Calculated properties

r2SCAN with HSE06 band edges run on TiH2 deposited on β-Ga2O3(100) (remark: this method failed its lab check) finished: barrier height ΦBn = 0.34 eV, barrier height ΦBp = 3.85 eV
r2SCAN+rVV10 run on Pb(001)–N-terminated δ-MoN-structured MoN(11−20) interface finished: separation work = 0.63 J/m^2, min(W_sep, 2γ_metal) = 0.63 J/m^2, contact angle = 70 °, metal–substrate distance = 1.94 angstrom
r2SCAN+rVV10 run on Ta2GaC(0001)/PtS(101) interface finished: minimum atom–atom distance between film and substrate = 2.35 angstrom, dipole-induced potential shift at the interface = -0.29 eV
HSE06 with r2SCAN's spin-orbit shift run on WTeS/PdSe2 van der Waals heterostructure finished: calculated band gap Eg of PdSe2 = 2.252 eV, calculated band gap Eg of WTeS = 1.649 eV
HSE06 with r2SCAN's spin-orbit shift run on GeSe/SnSb2Te4 van der Waals heterostructure finished: calculated band gap Eg of SnSb2Te4 = 0.585 eV, calculated band gap Eg of GeSe = 1.819 eV
r2SCAN+rVV10 with HSE06 band edges run on PtSTe/SnS van der Waals heterostructure finished: electron barrier from SnS into PtSTe = -0.733 eV
a dielectric-dependent hybrid + SOC run on β-Ga2O3/β-Al0.75In0.25GaO3 on β-Ga2O3(010) finished: electron barrier from β-Ga2O3 into β-Al0.75In0.25GaO3 = 0.518 eV, calculated band gap Eg of β-Ga2O3 = 5.041 eV, calculated band gap Eg of β-Al0.75In0.25GaO3 = 5.541 eV
r2SCAN+rVV10 run on Pt2Te3(0001)/Co2FeAl(111) interface finished: ideal work of separation (W_sep) = 2.58 J/m^2, minimum atom–atom distance between film and substrate = 2.56 angstrom, work function difference (Pt2Te3 minus Co2FeAl) = 0.61 eV
r2SCAN+rVV10 run on P4/mmm CoPt(001) on Pm-3m RbGeI3(100) finished: minimum atom–atom distance between film and substrate = 2.30 angstrom, dipole-induced potential shift at the interface = -0.34 eV
r2SCAN+rVV10 with HSE06 band edges run on Au(111)–GeO2(0001) (quartz type) interface finished: barrier height ΦBn = 0.72 eV
r2SCAN+rVV10 with HSE06 band edges run on AlGaAs2(112) [zincblende (110)] with a SiGe(110) overlayer, fit 2 (remark: not checked against measurements) finished: hole barrier from SiGe into AlGaAs2 = 0.57 eV, electron barrier from AlGaAs2 into SiGe = -0.17 eV
r2SCAN with HSE06 band edges run on Mg deposited on AlN(0001) (remark: this method failed its lab check) finished: barrier height ΦBn = 2.18 eV, barrier height ΦBp = 3.43 eV; vs expt.: Mg on AlN: Schottky barrier for electrons 1.64 eV (film, counter-electrode)
r2SCAN run on Y0.8Ga0.2O1.5/GaN interface (remark: a learned potential made the glass) finished: density of the dielectric = 5.003 g cm⁻³, high-frequency dielectric constant of the insulator = 3.707
r2SCAN+rVV10 run on BaMg2Bi2(0001)/BAs(110) interface finished: ideal work of separation (W_sep) = 0.53 J/m^2, minimum atom–atom distance between film and substrate = 2.26 angstrom, dipole-induced potential shift at the interface = -1.40 eV
r2SCAN run on LaC2 on InAlAs2(110) finished: energy per unit interface area = 0.08 J/m^2
r2SCAN run on Si2Y2O7/WSe2 monolayer interface (remark: a learned potential made the glass; this method failed its lab check) finished: density of the dielectric = 3.715 g cm⁻³, high-frequency dielectric constant of the insulator = 2.924